RPBE//rev-vdW-DF2 run on acetylacetone (Hacac) adsorbed on the Ir(100) surface, Hacac: acetylacetone (enol) (remark: the same calculation in rev-vdW-DF2 missed its lab check) finished: adsorbate binding energy (negative = attractive) = -0.37 eV, formation energy E_f with respect to gaseous CH4, H2O and H2 = 5.74 eV
r2SCAN+rVV10//rev-vdW-DF2 run on RhCl(PF3)2 on Rh(111) with 7.6 preadsorbed CO per nm², 1.57 nm² surface supercell (remark: the same calculation in rev-vdW-DF2 missed its lab check on clean surfaces; the slab's lower magnetic state isn't used) finished: adsorbate binding energy (negative = attractive) = -3.13 eV
RPBE//rev-vdW-DF2 run on RuO4 on Ru(10-15) with 8.9 preadsorbed NH per nm², 1.35 nm² surface supercell (remark: the same calculation in rev-vdW-DF2 missed its lab check on clean surfaces; the layer rearranges into a higher form than its reference, and a lower one may exist) finished: adsorbate binding energy (negative = attractive) = -2.19 eV